Computed values

Task: estimate the r2SCAN+rVV10 result for Na2CoScO4 in P2/m.
Answer: heat of formation -2.33 eV atom⁻¹

Q: What does r2SCAN+D4 give for (HF)3(NF3) in P21?
A: The net magnetic moment μ is 0.00 Bohr magnetons per atom.

Q: What does r²SCAN give for Cs2Mg3W4O16 in I-42d?
A: The heat of formation is -2.51 eV atom⁻¹.

Task: estimate the r²SCAN result for LiCu3Zn2 in P-3m1.
Answer: ρ 7.42 g cm⁻³, E_coh 2.80 eV atom⁻¹ and DOS(E_F) 0.27 per eV per atom

Task: estimate the HSE result for cubic Cs3ScI6 in Fm-3m.
Answer: calculated band gap 3.67 eV

Task: estimate the r²SCAN result for orthorhombic Li4ZnO3 in Imm2.
Answer: heat of formation -1.89 eV atom⁻¹

Task: estimate the r²SCAN result for Ca2Pd2Si in Fdd2.
Answer: charge-current spin polarization P_j (majority spin positive) 0.0 %, smallest unscreened plasma frequency for any polarisation direction 1.21 eV, highest Drude plasma frequency along any direction 2.50 eV, ρλ 48.1 10⁻¹⁶ Ω m², resistivity times electron mean free path along the axis where the product is smallest 33.9 10⁻¹⁶ Ω m² and ρλ figure of merit along the least favorable axis 101.7 10⁻¹⁶ Ω m²

Task: estimate the r²SCAN result for ZnTi3N2 in P63/mmc.
Answer: ρ 5.53 g cm⁻³, energy relative to competing phases 43 meV per atom, E_coh 5.59 eV atom⁻¹ and DOS(E_F) 0.38 per eV per atom

Q: What does HSE give for NaScO2 in C2/c?
A: The calculated smallest direct gap is 5.64 eV.

Q: What does HSE06+D3 give for tetragonal LiOH (anhydrous lithium hydroxide) in P4/nmm?
A: The calculated smallest direct gap is 6.29 eV, the ρ is 1.62 g cm⁻³ and the energy relative to competing phases is 12 meV per atom.
Measurements on it find a density of 1430 kg/m³, or 1.43 g/cm³.

Q: What does isotropic Eliashberg theory in PBEsol give for Th2PoTe in P4/mmm?
A: The superconducting critical temperature T_c from the isotropic Eliashberg equations is 0.0 K.

Q: What does r²SCAN give for tetragonal LiW4O8 in P-4?
A: The average volume per atom is 10.5 Å³ per atom.

Task: estimate the r2SCAN+rVV10 result for cubic Li6GeBr8 in Fm-3m.
Answer: electron density-of-states effective mass 1.39 m_e, smallest principal value of the conduction-band effective mass tensor 0.53 m_e, electron effective mass in the heaviest direction 0.53 m_e, energy separation to the next conduction band at the CBM 1.16 eV, hole density-of-states effective mass 6.78 m_e and minimum eigenvalue of the hole effective-mass tensor 1.73 m_e

Q: What does r2SCAN with spin-orbit coupling give for rhombohedral antimony tritelluride in R-3m?
A: The signed inversion gap at the r2SCAN level (positive if normal, negative if inverted) is -0.33 eV.

Task: estimate the r2SCAN+rVV10 result for IF3 in Cmcm.
Answer: calculated band gap 1.93 eV

Q: What does r²SCAN give for rhombohedral Cs2Pd5Se6 in R-3m?
A: The net magnetic moment μ is 0.00 Bohr magnetons per atom.

Task: estimate the HSE result for Si3Cl4F4 in P1.
Answer: calculated band gap 2.87 eV

Task: estimate the r²SCAN result for monoclinic CoPS3 (cobalt thiophosphate) in C2/m.
Answer: reflectance at a wavelength of 58.4 nm from time-dependent density functional theory 15.7 %, reflectance at a wavelength of 30.4 nm from time-dependent density functional theory 0.29 %, absorption length at 58.4 nm (TDDFT) 13.2 nm, absorption length at 30.4 nm (TDDFT) 92.4 nm and attenuation length at λ = 30.4 nm normalized to its value at λ = 58.4 nm 7.0

Q: What does r²SCAN give for NaAu(IO3)4 in C2?
A: The ρ is 5.28 g cm⁻³, the energy relative to competing phases is 15 meV per atom and the E_coh is 2.85 eV atom⁻¹.

Q: What does r²SCAN give for tetragonal LiHfON in P4/mmm?
A: The effective mass of electrons is 0.10 m_e.

Task: estimate the r²SCAN result for orthorhombic SrZn4Al in Cmmm.
Answer: width of the spectral range with hyperbolic behavior 0.00 eV, C* value in CIELAB colour space 3, L* 86, CIELAB red–green component -2, CIE b* -3 and lowest plasma energy E_p over electric-field directions 5.51 eV

Q: What does phonons alone in PBEsol, at 300 K give for YTe in P63/mmc?
A: The electron λ_mfp(300 K) is 4.5 nm.

Q: What does HSE give for rhombohedral NaPS3 in R3c?
A: The calculated smallest direct gap is 3.27 eV.

Task: estimate the PET-OMAD, anharmonic (SCPH), on a structure that the potential relaxed and DFT didn't result for orthorhombic LiAgTe in Pnma (temperature: 600).
Answer: lowest static phonon frequency in the supercell at 600 K (SCPH, machine-learned potential) 18 cm-1, lowest cell-doubling ω_static (SCPH, 600 K, MLIP) 18 cm-1, static-limit frequency of the softest q = 0 optical phonon at 600 K from SCPH with a machine-learned force field 19 cm-1, degree of anharmonicity σ at 600 K from SCPH with a machine-learning potential 0.55, SCPH atomic volume at 600 K using a machine learning interatomic potential 22.79 Å³ per atom and vibrational free energy at 600 K from SCPH with a machine-learned potential -212.0 meV per atom

Q: What does r2SCAN+rVV10 give for RbVCl6 in R-3?
A: The min. optical phonon freq. is 59 cm-1, the highest zone-centre vibrational frequency including the LO shift is 387 cm-1 and the frequency of Rb vibrating in phase with its periodic images is 66 cm-1.

Q: What does r²SCAN give for Ca5(AsO4)3F in P-1?
A: The ρ is 3.77 g cm⁻³, the energy relative to competing phases is -28 meV per atom and the E_coh is 5.22 eV atom⁻¹.
When Ca5(AsO4)3F (svabite, P63/m) is measured, the density is 3.695 g/cm³.

Task: estimate the anisotropic Eliashberg theory in r2SCAN result for Nb (columbium).
Answer: anisotropic Migdal–Eliashberg critical temperature T_c calculated with r²SCAN 16.8 K
Experiment gives it a superconducting temperature of 9.25 K (bulk).

Task: estimate the r²SCAN result for cubic Sr3MgP in Pm-3m.
Answer: net magnetic moment μ 0.00 Bohr magnetons per atom

Task: estimate the r²SCAN result for cubic LaCu2In in Fm-3m.
Answer: heat of formation -0.30 eV atom⁻¹

Q: What does a calculation of effective masses (r2SCAN on HSE06's structure, without spin-orbit coupling) give for hexagonal K2ZnSbCl in P63/mmc?
A: The minimum eigenvalue of the hole effective-mass tensor is 0.27 m_e, the energy separation to the next band at the valence band maximum is 0.00 eV, the minimum CB to CB+1 separation ΔE_min around the CBM is 0.00 eV, the closest approach in energy of the top valence band to the next lower band around the VBM is 0.00 eV, the magnitude of the exchange splitting of the conduction band edge is 0.00 eV and the abs(E_v↑ − E_v↓) is 0.00 eV.

Q: What does r²SCAN give for LiZnN in F-43m?
A: The ρ is 4.96 g cm⁻³ and the energy relative to competing phases is -94 meV per atom.
Experimentally, LiZnN (F-43m) has a density of 4.61 g/cm³ (antifluorite type).

Task: estimate the r²SCAN result for hexagonal Sr2BeGa2Si in P-6m2.
Answer: heat of formation -0.44 eV atom⁻¹